Within GGA-PBEsol, La$_4$Au$_3$Li (Pmm2) is found to have a calculated band gap of 0.0 eV.